We ran DFT (r2SCAN) on TiRhZn in P63/mmc, No. 194 and found that its magnetic moment is 0.0 μB per atom.
We ran r2SCAN+rVV10 on ordered Mg0.5Cd0.5Te in Pmn21, No. 31 and found that its magnetic moment is 0.0 μB per atom.
When CaFe2O4 in Fd-3m is calculated with r2SCAN+U, the magnetic moment is 0.0 μB per atom.
We ran DFT (r2SCAN) on TiNbB3 in Cmcm, No. 63 and found that its magnetic moment is 0.0 μB per atom.
When FePd7 in I4/mmm, No. 139 is calculated with DFT (r2SCAN), the magnetic moment is 0.7 μB per atom.
We ran DFT (r2SCAN) on Ag2CdSiTe2S2 in C2 and found that its magnetic moment is 0.0 μB per atom.
When Ag8Zn3Sc4VF28 in P-1 is calculated with DFT (r2SCAN) (remark: the magnetic order is undecided), the magnetic moment is 0.1 μB per atom.
When Zr2TiGeO8 in P2, No. 3 is calculated with DFT (r2SCAN), the magnetic moment is 0.0 μB per atom.
When PbGeSe2 in Pmc21, No. 26 is calculated with optB86b-vdW, the magnetic moment is 0.0 μB per atom.
We ran DFT (r2SCAN) on SrCu2Al9 in I41/amd, No. 141 and found that its magnetic moment is 0.0 μB per atom.
When Cu2SiSe3 in Cc, No. 9 is calculated with r2SCANh, the magnetic moment is 0.0 μB per atom.
When LiCa2NiN2 in Pmmm, No. 47 is calculated with DFT (r2SCAN), the magnetic moment is 0.0 μB per atom.
We ran DFT (r2SCAN) on Ti4Cr2Ge5 in Ibam, No. 72 and found that its magnetic moment is 0.0 μB per atom.
We ran r2SCAN+rVV10 on Mg2HgZnSe4 in I-42m and found that its magnetic moment is 0.0 μB per atom.
When Cu4CdP10 in R3m, No. 160 is calculated with DFT (r2SCAN), the magnetic moment is 0.0 μB per atom.
We ran DFT (LDA) on ZrZn in Pm-3m and found that its magnetic moment is 0.0 μB per atom.
We ran DFT (r2SCAN) on Sr3Ga2As4 in C2/c and found that its magnetic moment is 0.0 μB per atom.
When HoThCo4 in F-43m, No. 216 is calculated with DFT (r2SCAN) (remark: 4f moments left out), the magnetic moment is 0.5 μB per atom.
We ran DFT (r2SCAN) on GdPt2Zn3 in P6/mmm (remark: the magnetic order is undecided) and found that its magnetic moment is 1.3 μB per atom.
When Ca4RuO6 in R-3c, No. 167 is calculated with DFT (r2SCAN), the magnetic moment is 0.0 μB per atom.
When ZnAl2GeN4 in Pc, No. 7 is calculated with DFT (r2SCAN), the magnetic moment is 0.0 μB per atom.
We ran r2SCAN+rVV10 on Na4ZrS4 in P42/nmc, No. 137 and found that its magnetic moment is 0.0 μB per atom.
We ran r2SCAN+rVV10 on La5Au2As in Pbam and found that its magnetic moment is 0.0 μB per atom.
We ran DFT (r2SCAN) on CrTi7(CO3)16 in P-1, No. 2 (remark: the magnetic order is undecided) and found that its magnetic moment is 0.0 μB per atom.